{"compound": "Ba4 Co1 Cu1 Hg2 O8", "space_group": "I4/mmm, tetragonal", "method": "WC", "remark": "doubtful: it includes the strain energy of another functional's geometry", "energy of mixing ΔE_mix (reference states: HgBa2CuO4 and HgBa2CoO4, both in space group P4/mmm) [meV atom⁻¹]": 7.190}